Computed values

compound & case & functional & remark & +2/+1 CTL relative to the GaN VBM [eV] \\
\hline
V_Ga close to the coherent Al0.5Ga0.5N/GaN(0001) heterointerface, Al0.5Ga0.5N strained to GaN & 4.2 Å into the GaN from interface 2, the N face, (000-1), of GaN against Al0.5Ga0.5N, at a site bonded to 4 N & TASK & one site in one model; one charge is only metastable; the defect moves or rebonds away from this site; a broken-symmetry spin state; the same calculation in HSE06 missed its lab check & -0.33 \\